Computed values

Compound, Case, Functional, Remark, Result
α-quartz SiO2, "iridium substituting for silicon (Ir_Si), charge +2, spin 1/2, about C2 symmetry, nucleus: O with 2 Si at 1.59 to 1.64 Å, 3.47 Å from the atom with the most spin, mean of 2 alike", PBEsol on HSE06 geometries, -, isotropic ¹⁷O hyperfine coupling a -1.10 MHz; axial ¹⁷O hyperfine coupling b (A∥ = a + 2b) -1.23 MHz; quadrupole coupling eQVzz/h of ¹⁷O -4.95 MHz; net spin on the atom (in its Voronoi cell) 0.007 electrons
monoclinic HfO2, "lanthanum substituting for hafnium (La_Hf), charge +2, spin 3/2, about C1 symmetry, nucleus: O with 3 Hf at 2.13 to 2.17 Å, 1 La at 2.37 Å and 1 O at 2.37 Å, 2.37 Å from the atom with the most spin", HSE06, "a lower, rearranged state exists", isotropic ¹⁷O hyperfine coupling a -2.10 MHz; axial ¹⁷O hyperfine coupling b (A∥ = a + 2b) -3.27 MHz; quadrupole coupling eQVzz/h of ¹⁷O 0.64 MHz; field-gradient asymmetry η 0.85; net spin on the atom (in its Voronoi cell) 0.053 electrons; net s spin on the atom (in its PAW sphere) 0.001 electrons